crystal & space group & functional & volume [A^3/atom] \\
\hline
MoPt$_{7}$ & P$\bar{6}$m2 & DFT-r2SCAN & 15.3 \\